- melt-quenched amorphous InGaZnO4 (quench rate 270 K/ps), O atom (bonded to 3 In and 1 Ga; 2.80 Å from the defect) at an O vacancy (charge +2; the missing O was bonded to 1 In, 1 Ga and 1 Zn; nearest metals Zn at 2.1 Å, In at 2.5 Å, Ga at 3.0 Å, Ga at 3.1 Å and Ga at 3.5 Å): HSE06 on r2SCAN geometries (remark: such values missed their lab check; a learned potential made the glass; the sign means little, as η is near 1) nuclear quadrupole coupling constant C_Q of ¹⁷O -1.75 MHz